Simulation summary

r²SCAN+rVV10 predicts that monoclinic Pb₃S in C2/m, No. 12 has a volume of 29 Å³ per atom.